Computed values

With PBE-D4, we obtain for ATS-structured SiO₂ at a temperature of 380 K and a pressure of 8 bar (Cl2 alone) a heat released on adsorption of 31.9 kJ/mol, a diffusion barrier height of 2.28 RT and a log10(KH [mmol g⁻¹ bar⁻¹]) of 0.852.